Computed values

crystal; system; functional; remark; thermochemical threshold energy at 0 K [eV]
gas-phase dissociative electron attachment e⁻ + HfCl(NMe2) → HfCl⁻ + NMe2; -; ωB97M-V//ωB97X-D3(BJ); "not checked against measurements; the spin-orbit correction may lower a closed shell slightly too much"; 3.71
gas-phase ion-pair formation e⁻ + SiH3(OSiMe3) → SiH2(OSiMe3)⁺ + H⁻ + e⁻; -; r2SCAN-D4//ωB97X-D3(BJ); not checked against measurements; 9.88
gas-phase dissociative ionization e⁻ + SiMe2(OtBu) → SiMe(OtBu)⁺ + CH3 + 2 e⁻; -; B2GP-PLYP-D3(BJ)//ωB97X-D3(BJ); not checked against measurements; 9.66
dissociation of an isolated RuI(CO)4 molecule into Ru(CO)4 and I⁻ upon capture of a free electron; -; B2GP-PLYP-D3(BJ)//ωB97X-D3(BJ); not checked against measurements; -1.08
the gas-phase dissociative electron attachment e⁻ + AlMe2Cl → AlMe2 + Cl⁻; -; B2GP-PLYP-D3(BJ)//ωB97X-D3(BJ); not checked against measurements; 1.72
gas-phase dissociative ionization e⁻ + Te(OMe) → Te + OCH3⁺ (rearranged) + 2 e⁻; -; CCSD(T)//ωB97X-D3(BJ); not checked against measurements; 9.28
gas-phase ion-pair formation e⁻ + HNMe2 → CH2NHMe⁺ + H⁻ + e⁻; parent molecule: dimethylamine; ωB97M-V//ωB97X-D3(BJ); not checked against measurements; 8.92
the gas-phase ion-pair formation e⁻ + POCl2 → POCl⁺ + Cl⁻ + e⁻; -; B2GP-PLYP-D3(BJ)//ωB97X-D3(BJ); not checked against measurements; 9.05
gas-phase dissociative electron attachment e⁻ + InMe(OMe)2 → In(OMe)2⁻ + CH3; -; r2SCAN-D4//ωB97X-D3(BJ); not checked against measurements; -0.17
dissociative attachment of a free electron to IrI(CO) (gas phase, products Ir(CO)⁻ and I); -; r2SCAN-D4//ωB97X-D3(BJ); "not checked against measurements; a ground state's spin is unsure"; 1.17
the gas-phase dissociative electron attachment e⁻ + YEtCl2 → YCl2⁻ + C2H5; -; r2SCAN-D4//ωB97X-D3(BJ); not checked against measurements; 1.44
dissociative attachment of a free electron to SbOBr3 (gas phase, products SbBr3⁻ and O); -; ωB97M-V//ωB97X-D3(BJ); not checked against measurements; 0.23